Simulation summary

Task: estimate the PBEsol result for Ti3GaC (Cmcm, No. 63) (-2.4% uniaxial strain along [001]).
Answer: min. optical phonon freq. at Γ (imag. as negative) 139.2 1/cm

Task: estimate the HSE06+D3(BJ) result for AgAuBr4 (C2/c, No. 15).
Answer: volume 27 A^3/atom

Task: estimate the CAM-B3LYP result for Ag2ZnSnS4 (I-42m) (+0.5% biaxial strain in the (001) plane).
Answer: volume 24 A^3/atom

Task: estimate the r2SCAN result for Cu2CdTiS4 (I-42m, No. 121) (-0.5% uniaxial strain along [100]) (remark: without LO-TO splitting).
Answer: ω_max(Γ) 412 1/cm